| compound | space group | method | reflectance (450 nm) [%] | reflectance (550 nm) [%] | reflectance (633 nm) [%] | reflectance (650 nm) [%] |
|---|---|---|---|---|---|---|
| Nb5Ga2Al | I4/mcm | r2SCAN | 49 | 51 | 51 | 51 |
| LaAu₄Cd₂ | No. 139 | r2SCAN | 56 | 62 | 61 | 61 |
| V₄AgGaC₂ | No. 187 | r2SCAN | 50 | 51 | 56 | 55 |
| ZrFe₄Cu | No. 216 | r2SCAN | 51 | 58 | 60 | 61 |
| SrPd₂SnP | No. 129 | r2SCAN | 21 | 62 | 63 | 64 |
| CaCu2Au4 | I4/mmm | r2SCAN | 55 | 60 | 68 | 70 |
| PaCuGe | No. 187 | r2SCAN | 46 | 48 | 59 | 58 |
| Ni₈IrS₈ | No. 225 | r2SCAN | 41 | 55 | 56 | 55 |
| NbCo4Ru | F-43m | r2SCAN | 54 | 60 | 58 | 59 |
| Mg₃Al₄Ge₂ | No. 189 | r2SCAN | 70 | 65 | 65 | 66 |
| L12 CrPd₃ | - | r2SCAN | 58 | 55 | 67 | 70 |
| CaCu4Zn | F-43m | r2SCAN | 55 | 63 | 62 | 61 |
| Ag4TeSe5 | I4/m | r2SCAN | 52 | 59 | 60 | 59 |
| MgZr₈ | No. 139 | r2SCAN | 56 | 56 | 59 | 60 |
| Ba₃Mg₄Au₄ | No. 217 | r2SCAN | 63 | 60 | 64 | 65 |
| LaPt₇Sb₂P₂ | No. 139 | r2SCAN | 58 | 55 | 57 | 57 |
| SrPd₂GeSi | No. 107 | r2SCAN | 30 | 52 | 61 | 59 |
| Hf₂Ni | No. 140 | r2SCAN | 53 | 61 | 61 | 62 |
| TiMn2Fe | F-43m | r2SCAN | 60 | 60 | 60 | 61 |
| Y₃Cu₄Ge₂Si₂ | No. 71 | r2SCAN | 46 | 45 | 48 | 49 |
| Sr₃In | No. 123 | r2SCAN | 40 | 62 | 67 | 69 |
| ZrTiAuIn | No. 99 | r2SCAN | 43 | 49 | 49 | 49 |
| ordered Mg₁.₅Zn₁.₅Pd | No. 63 | r2SCAN | 60 | 68 | 80 | 81 |
| Mo₃Zn₃C | No. 227 | r2SCAN | 54 | 54 | 55 | 56 |